Calculated properties

Calculations on Rh2NiGe (P4/mmm) with PBEsol yield a lowest optical phonon frequency at Γ (imaginary shown as negative) of 104.3 cm⁻¹.

Calculations on CN3RuW3 (#187) (on the lattice of NbW3CN3) with BEEF-vdW yield a computed E_gap of 0.00 eV.